Calculated properties

With PET-OMAD-S (machine-learned potential), we obtain for bixbyite In$_2$O$_3$ (space group Ia$\bar{3}$) (ε$_{biax}$ = -3% in the (001) plane, all other strains zero) a strain energy E$_s$ of 26.88 meV/atom and an avg. in-plane stress (+ = tension) of -11.81 GPa.

Calculations on rhombohedral SeSn$_2$Te (space group R$\bar{3}$m) (+3% [1$\bar{1}$00] uniaxial strain) with LDA yield a strain energy E$_s$ of 4.915 meV/atom and a σ (uniaxial, tension positive) of 1.861 GPa.

Calculations on a two-dimensional structure of BiSbSe$_3$ (+2% equibiaxial in-plane strain) with GGA-PBE yield a strain energy E$_s$ of 5.671 meV/atom and a mean normal membrane stress (tension positive) of 1.582 N/m.

With rev-vdW-DF2, we obtain for monoclinic Ge$_8$SSe$_7$ (space group Pm) (+2.4% [010] uniaxial strain) a strain energy E$_s$ of 1.961 meV/atom and a σ (uniaxial, tension positive) of 1.148 GPa.

With GGA-PBEsol, we obtain for a sheet of GeSe (+3% biaxial strain in its plane) a strain energy E$_s$ of 12.98 meV/atom and a mean normal membrane stress (tension positive) of 1.714 N/m.

With GGA-PBEsol, we obtain for a sheet of HfZrSe4 (-3% uniaxial strain along a shortest lattice vector) a strain energy E$_s$ of 8.764 meV/atom and a 2D uniaxial stress σ (positive in tension) of -2.260 N/m.

With GGA-PBE, we obtain for a sheet of InGaSSe (+1.5% biaxial strain in its plane) a strain energy E$_s$ of 2.869 meV/atom and a mean normal membrane stress (tension positive) of 1.070 N/m.

Calculations on C40 HfSn$_2$ ((0001) biaxial strain, ε = -1.2%) with GGA-PBEsol (remark: doubtful) yield a strain energy E$_s$ of 5.062 meV/atom.